polar orthorhombic (Pca21) ZrO2 with Sc on 6.25% of the cation sites, compensating vacancies on 1.56% of the O sites and uncompensated vacancies on 3.12% of the O sites, stress-free, one quasi-random Zr30Sc2O61 cell, uniform polarization reversal through the tetragonal structure / PBEsol (remark: the same calculation in r2SCAN+rVV10 missed its lab check; probably an upper bound; real films switch at far lower fields) / forward intrinsic coercive field (maximum-slope estimate from the switching path) 7.3 MV/cm / intrinsic switching field from the maximum slope of the energy path, backward 7.3 MV/cm
wurtzite AlN alloyed with Zn and Zr at 16.7% and 16.7% of the cation sites, respectively, (0001) film, +2% biaxial strain, Al$_{32}$Zn$_{8}$Zr$_{8}$N$_{48}$ SQS cell, homogeneous polarization switching via the h-BN-like structure / r²SCAN+rVV10 (remark: this method missed its lab check; real films switch at far lower fields) / forward intrinsic coercive field (maximum-slope estimate from the switching path) 19.9 MV/cm / intrinsic switching field from the maximum slope of the energy path, backward 19.4 MV/cm
Ti-doped polar orthorhombic HfO$_{2}$ (Pca2₁) with Ti on 12.5% of cation sites, Hf$_{28}$Ti$_{4}$O$_{64}$ SQS (one configuration), (001) film strained biaxially by 0%, collective polarization reversal with role reversal of polar and spacer layers / PBEsol (remark: the same calculation in r2SCAN+rVV10 missed its lab check; real films switch at far lower fields) / forward intrinsic coercive field (maximum-slope estimate from the switching path) 21.6 MV/cm / intrinsic switching field from the maximum slope of the energy path, backward 21.9 MV/cm
wurtzite-type ZnO containing Hf at 2.08% of cation sites and charge-balancing cation vacancies at 2.08% of cation sites, 0 GPa, one Zn$_{46}$HfO$_{48}$ quasirandom supercell, spatially uniform +P to −P switching through P6_3/mmc / PBEsol (remark: the same calculation in r2SCAN+rVV10 missed its lab check; real films switch at far lower fields) / forward intrinsic coercive field (maximum-slope estimate from the switching path) 13.9 MV/cm / intrinsic switching field from the maximum slope of the energy path, backward 14.3 MV/cm